Simulation summary

Compound  Symmetry  Theory  Debye temperature (elastic) [K]
Sc₂SSe₂  Immm, no. 71  DFT (PBEsol)  345.0
W₂GaP  P4mm, no. 99  HSEsol  452.6
Ta₃Co₄Rh  Cmmm, no. 65  SevenNet-0 (machine-learned potential)  211.3
RbPS2  Cc  DFT (PBEsol)  165.3